lithium indium oxide (Pmm2, No. 25), V_O by r2SCAN, against HSE06's band edges → deepest defect transition level, from the nearer of the VBM and CBM 1.06 eV
Ba11BiCu6O36W6 (P1, No. 1) by r2SCAN+U → total magnetic moment per atom 0.02 μB/atom
AlBeCsTe3 (C2/c, No. 15) by hybrid DFT (HSE06) → calculated Eg 2.82 eV
AlFe6Ga2 (C2/m, No. 12) by DFT (r2SCAN) → total magnetic moment per atom 1.68 μB/atom
Hf4MoC5 (C2/m) by DFT (r2SCAN) → bulk modulus B 265 GPa
AcMg3Sb3 (R-3, No. 148), (11-23) slab by r2SCAN+rVV10 → surface energy per unit area 0.55 J/m^2
loellingite iron diarsenide, (010) slab, without spin polarization by DFT (r2SCAN) → surface energy per unit area 1.41 J/m^2
CCa2HfN2O2Y2 (P4/nmm, No. 129) by DFT (r2SCAN) → E_form -2.24 eV/atom